{"compound": "benzene adsorbed on bare W(110)", "system": "coverage 0.88 per nm², intact", "method": "r2SCAN+rVV10", "length of the shortest adsorbate-to-surface C-W bond [Å]": 2.18, "largest change in C-C bond length on adsorption [Å]": 0.075, "largest change in carbon-hydrogen bond length on adsorption [Å]": 0.029}